[HSE06] HfO2/SiO2 on Si(110), Hf atom (bonded to 5 O at 1.87 to 2.17 Å; 2.2 Å from the defect's centre; 0.4 Å into the amorphous SiO2 from the SiO2/HfO2 interface nearest the channel's upper face) at an O vacancy (charge +2; 1.5 Å into the amorphous HfO2 from the SiO2/HfO2 interface nearest the channel's upper face) in a stack (remark: one small model of the interface): ground-state Hf partial charge from intrinsic atomic orbitals = 1.69 e